Calculated properties

compound & system & theory & bond angle ∠(F–Mo–F) [°] \\
\hline
gaseous MoCp2F2⁺ & doublet, cation of: bis(cyclopentadienyl)difluoromolybdenum & ωB97X-D3(BJ) & 85 \\